DFT (r2SCAN) run on orthorhombic Li2GeO3 (Cmc21) (remark: of the electrons alone, at long wavelengths) finished: optical anisotropy Δn = 0.0353